Simulation summary

According to r²SCAN+D3(BJ), tetragonal NOBrF4 [No. 108] (3 GPa) has a lowest zone-center optical phonon frequency (negative if imaginary) of 80.62 1/cm.
At the rev-vdW-DF2 level, trigonal AsSeI [No. 156] (remark: doubtful) shows an electron band mass of 0.25 m₀.
At the M06-HF level, tetragonal ordered K0.5Rb0.5MgAs [No. 99] shows a theoretical bandgap of 5.61 eV.
At the DFT (r2SCAN) level, trigonal BaGd2O3 [No. 164] (remark: not the ground state) shows a DOS within ~0.2 eV of EF of 0.421 states/eV per atom, a spin polarization around the Fermi energy of -21.89 %, a Voigt–Reuss–Hill shear modulus of 65.20 GPa, a VRH-averaged elastic modulus E of 160.0 GPa, a second-order elastic constant C11 of 178.9 GPa and a second-order elastic constant C12 of 40.06 GPa.
According to DFT (r2SCAN), monoclinic CaMg5Se6 [No. 8] has a direction-averaged optical dielectric constant of 4.167 and an orientationally averaged refractive index in the long-wavelength limit of 2.041.
At the DFT (PBEsol) level, monoclinic K2PbSTe [No. 11] shows an εs of 10.1.
At the PET-OMat-S (machine-learned potential) level, monoclinic ordered CaZnS1.5Se0.5 [No. 6] shows an atomic volume of 25.1 A^3/atom.
At the MACE-MPA-0 (machine-learned potential) level, monoclinic Rb3Cr3Se5S [No. 8] shows a ΔHf of -0.80 eV atom⁻¹.
According to DFT (PBEsol), tetragonal AgCuHgGeSe4 [No. 82] has a ΔHf of -0.20 eV atom⁻¹.
At the HSE06+D3 level, rhombohedral TiSeHI [No. 160] shows a lowest zone-center optical phonon frequency (negative if imaginary) of 111.0 1/cm.
According to hybrid DFT (HSE06), tetragonal ordered ZnS0.5Te0.5 [No. 122] has a theoretical lowest direct bandgap of 2.417 eV.
According to DFT (r2SCAN), tetragonal Li2MnSnSe4 [No. 82] ((001)-plane biaxial strain: -3%) has a highest Γ-point phonon frequency of the simulation cell of 369.7 1/cm, a maximum site-projected spin moment of 4.402 μ_B, an energy difference ΔE with respect to the unstrained lattice of 4.959 meV per atom and an avg. in-plane stress (+ = tension) of -1.078 GPa.